Simulation summary

compound; space group; theory; result
NbCrAl; Amm2; DFT-r2SCAN; DOS at the Fermi level 0.46 per eV per atom
Ba₅PbP₂; I4/mcm; r2SCAN+rVV10; B0 27 GPa